Computed values

compound & symmetry & system & theory & defect formation energy [eV] \\
\hline
Nb$_{3}$MoRu$_{2}$ & P4/mmm & neutral ruthenium vacancy, 24-atom cell, from the pure elements & r²SCAN & 1.87 \\
Hf$_{3}$ZrNb$_{2}$N$_{6}$ & P$\bar{6}$m2 & neutral niobium-on-hafnium antisite defect (site 2 of 2), 48-atom cell, from the pure elements & PET-MAD-S 1.6 (machine-learned potential) & 0.88 \\